Calculated properties

DFT-PBEsol predicts that YFeC$_2$ [P4/nmm] (remark: without LO-TO splitting) has a top zone-centre optical mode of 1073 1/cm.

DFT (LDA) gives NaCuSe [P6$_3$/mmc] (remark: without LO-TO splitting) a top zone-centre optical mode of 227 1/cm.

DFT-PBEsol predicts that LaPdAl$_5$ [P4/mmm] has an atomic volume of 19.2 Å³/atom.

EAM (force field) gives Pd$_4$Ag$_5$ [C2/m] a G$_H$ of 38.30 GPa, a Hill Young's modulus E$_H$ of 105.2 GPa, a Poisson's ratio (Hill) of 0.373, a longitudinal wave velocity of the polycrystalline aggregate of 4.096 km/s, a shear sound speed (polycrystalline) of 1.845 km/s and a Debye temperature from elastic constants of 246.7 K.

SevenNet-0 (machine-learned potential) predicts that ordered Na$_{0.8}$K$_{0.2}$I [R$\bar{3}$m] has an atomic volume of 36.8 Å³/atom.

DFT-r2SCAN gives GaB$_4$P$_5$ [R3m] (-1.5% isotropic strain within the (0001) plane) a density of states within about 0.2 eV of the Fermi energy of 0.091 states/eV per atom, a total energy per atom referenced to zero strain of 6.292 meV/atom and a mean biaxial stress (tension positive) of -4.740 GPa.

DFT-r2SCAN predicts that Sc$_4$FeSeS$_2$ [P2/m] has an average of the 6 shortest interatomic distances from the Fe site of 2.551 Å.

r2SCAN+rVV10 gives ThZrTiO$_6$ [Cm] (ε_[100] = +1.6%, uniaxial) a hole effective mass (harmonic mean over directions) of 1.520 m_e, a total energy per atom referenced to zero strain of 1.737 meV/atom and a σ (uniaxial, tension positive) of 2.558 GPa.

TM gives Sc5HfN6 [C2/m] (-1% uniaxial strain along [100]) a density of states within about 0.4 eV of the Fermi energy of 0.123 states/eV per atom.

DFT (LDA) gives Al$_2$B$_3$N$_3$As$_2$ [R3m] (keeping the Al$_2$B$_3$N$_3$P$_2$ lattice) a density of states within about 0.2 eV of the Fermi energy of 0.128 states/eV per atom.

PET-MAD-S 1.6 (machine-learned potential) predicts that Ag2CuAsSe4 [Aem2] has a G$_H$ of 10.41 GPa, a Hill Young's modulus E$_H$ of 29.06 GPa, a highest Γ-point phonon frequency of the simulation cell of 237.2 1/cm, an energy difference ΔE with respect to the I$\bar{4}$ ordered configuration of 51.00 meV/atom, a Poisson's ratio (Hill) of 0.396 and a longitudinal wave velocity of the polycrystalline aggregate of 3.248 km/s.

DFT-PBEsol gives TiZr2Cu [P4mm] an atomic volume of 18.0 Å³/atom.

DFT-PBEsol predicts that FeCo$_2$Al$_3$ [I4/mmm] (I4/mmm atomic arrangement with 67% mixed pairs) has a ΔH$_f$ of -0.55 eV per atom.

DFT-HSE06 predicts that La$_2$AgAs$_2$O [C2/m] (ε_[001] = +1.6%, uniaxial) has a computed bandgap energy of 0.47 eV.

DFT-HSE06 gives TiTa2 [P63/mmc] a density of states within about 0.4 eV of the Fermi energy of 1.441 states/eV per atom.

DFT-PBEsol gives La3MnAlS7 [P63] (spins ferromagnetic) a maximum atom-resolved spin moment of 4.067 μB.